Simulation summary

| compound | space group | theory | remark | result |
|---|---|---|---|---|
| Sn4Ca2Sr | No. 71 | PBEsol | without LO-TO splitting | top zone-centre optical mode 188 cm⁻¹ |
| AgYSe2 | No. 113 | r²SCAN | - | elastic stiffness coefficient c13 43.49 GPa; elastic stiffness coefficient c33 82.17 GPa; elastic stiffness coefficient c44 29.01 GPa; νH 0.294; isotropic aggregate VP 4.017 km s⁻¹; S-wave velocity of the polycrystalline material 2.171 km s⁻¹ |